PET-OMAD-S (machine-learned potential) gives Ga3V3N8 (P-6) a bulk modulus of 157 GPa. SevenNet-l3i5 (machine-learned potential) gives Ga2Al3N5 (R3m) a bulk modulus of 185 GPa. PET-MAD-S 1.6 (machine-learned potential) predicts that AuNaTe4 (P2/c) (remark: doubtful: it relaxed to a cell whose proportions differ from the given one's by over 8%) has a bulk modulus of 17 GPa. MACE-MPA-0 (machine-learned potential) gives BaAl2HfO6 (P4/mmm) a bulk modulus of 180 GPa. rigid-ion Morse (force field) predicts that SrZnO2 (P4/mmm) has a bulk modulus of 92 GPa. MACE-MPA-0 (machine-learned potential) gives VN (Fm-3m) a bulk modulus of 290 GPa. As measured, VN (B1, Fm-3m) has a bulk modulus of 268 GPa (film on MgO substrate, may not reflect bulk value). DFT-PBEsol gives LiBiO3 (R-3c) a bulk modulus of 116 GPa. DFT-PBE gives LiFeF4 (Cmmm) (remark: not the ground state) a bulk modulus of 53 GPa. SevenNet-0 (machine-learned potential) predicts that Tl2LiFeF6 (P-3m1) has a bulk modulus of 27 GPa. revPBE gives Nb a bulk modulus of 165 GPa. Measurements on it find a bulk modulus of 168 GPa (bcc, 293 K, adiabatic). DFT (LDA) gives RbAu (Pm-3m) a bulk modulus of 23 GPa. DFT-PBE predicts that AuScHg2 (Fm-3m) has a bulk modulus of 87 GPa. DFT-PBEsol predicts that ordered AlAs0.75Sb0.25 (P3m1) has a bulk modulus of 66 GPa. PET-OMAD-S (machine-learned potential) predicts that ReCu (P4/mmm) has a bulk modulus of 257 GPa. MACE-MPA-0 (machine-learned potential) predicts that TlScZr2O6 (Amm2) has a bulk modulus of 40 GPa. PBE+D3(BJ) gives Sb4S3Te3 (P2/m) a bulk modulus of 37 GPa.